Simulation summary

ZnRh₂La₂ (space group C2/c) / r2SCAN / electric field gradient (EFG) Vzz at lanthanum nuclei: 10.5 ×10²¹ V/m² / EFG asymmetry (La): 0.84 / modulus of the lanthanum nuclear quadrupole coupling e²Qq/h: 52.2 MHz / highest pure quadrupole resonance frequency of lanthanum: 10.3 MHz / electric field gradient (EFG) Vzz at rhodium nuclei: -14.4 ×10²¹ V/m² / EFG asymmetry (Rh): 0.94
SnInAu₃ (space group Pmmn) / r2SCAN / lightness (L*): 89 / a*: 0.00 / color parameter b*: 5 / CIELAB chroma C*: 5
U₂Ag₂BaS₇ (space group I4/mmm) / r²SCAN+rVV10 / Bader partial charge averaged over Ag sites: 0.49 e / Bader partial charge averaged over Ba sites: 1.58 e / Bader partial charge averaged over U sites: 2.15 e / Bader partial charge averaged over S sites: -0.98 e
Pd₄Hf₃Sc (space group Pm) / r2SCAN / Bader partial charge averaged over Sc sites: 1.61 e / Bader partial charge averaged over Hf sites: 1.64 e / Bader partial charge averaged over Pd sites: -1.63 e